Computed values

## FeSi64 in P-43m, No. 215
r2SCAN results
remark: may be too low, without LO-TO splitting
highest lattice vibrational frequency: 515 cm⁻¹

## ordered In1.75Ga0.25O3 in C2/c, No. 15
r2SCAN results
highest lattice vibrational frequency: 639 cm⁻¹
DOS-weighted average phonon frequency ωav: 333 cm⁻¹
Debye temperature ΘD based on the mean phonon frequency ⟨ω⟩: 639 K
largest gap in the vibrational density of states (VDOS): 0 cm⁻¹
zero-point energy (ZPE): 61.9 meV/atom
gravimetric heat capacity at constant volume (298 K): 0.370 J/(g K)

## indium phosphite (In2(HPO3)3) in P6_3/m, No. 176
r2SCAN results
highest lattice vibrational frequency: 2515 cm⁻¹
DOS-weighted average phonon frequency ωav: 639 cm⁻¹
Debye temperature ΘD based on the mean phonon frequency ⟨ω⟩: 1225 K
largest gap in the vibrational density of states (VDOS): 1244 cm⁻¹
zero-point energy (ZPE): 118.8 meV/atom
gravimetric heat capacity at constant volume (298 K): 0.532 J/(g K)

## CoMnV4O12 in P1, No. 1
r²SCAN+U results
highest lattice vibrational frequency: 1012 cm⁻¹
highest LO phonon frequency at Γ: 1011 cm⁻¹
DOS-weighted average phonon frequency ωav: 393 cm⁻¹
Debye temperature ΘD based on the mean phonon frequency ⟨ω⟩: 755 K
largest gap in the vibrational density of states (VDOS): 81 cm⁻¹
zero-point energy (ZPE): 73.2 meV/atom

## Cd3PCl3 in P-3m1
r²SCAN+rVV10 results
highest lattice vibrational frequency: 395 cm⁻¹
highest LO phonon frequency at Γ: 395 cm⁻¹
DOS-weighted average phonon frequency ωav: 148 cm⁻¹
Debye temperature ΘD based on the mean phonon frequency ⟨ω⟩: 284 K
largest gap in the vibrational density of states (VDOS): 57 cm⁻¹
zero-point energy (ZPE): 27.5 meV/atom

## strontium thiogallate (SrGa2S4) in Cccm, No. 66
r2SCAN results
highest lattice vibrational frequency: 406 cm⁻¹
DOS-weighted average phonon frequency ωav: 208 cm⁻¹
Debye temperature ΘD based on the mean phonon frequency ⟨ω⟩: 400 K
largest gap in the vibrational density of states (VDOS): 53 cm⁻¹
zero-point energy (ZPE): 38.7 meV/atom
gravimetric heat capacity at constant volume (298 K): 0.444 J/(g K)

## cesium chromium trichloride (CsCrCl3) in C2/c, No. 15
r²SCAN+U+rVV10 results
highest lattice vibrational frequency: 328 cm⁻¹
highest LO phonon frequency at Γ: 328 cm⁻¹
DOS-weighted average phonon frequency ωav: 143 cm⁻¹
Debye temperature ΘD based on the mean phonon frequency ⟨ω⟩: 275 K
largest gap in the vibrational density of states (VDOS): 21 cm⁻¹
zero-point energy (ZPE): 26.7 meV/atom

## Mg5CdO6 in C2/m, No. 12
r2SCAN results
highest lattice vibrational frequency: 684 cm⁻¹
highest LO phonon frequency at Γ: 684 cm⁻¹
DOS-weighted average phonon frequency ωav: 358 cm⁻¹
Debye temperature ΘD based on the mean phonon frequency ⟨ω⟩: 686 K
largest gap in the vibrational density of states (VDOS): 12 cm⁻¹
zero-point energy (ZPE): 66.5 meV/atom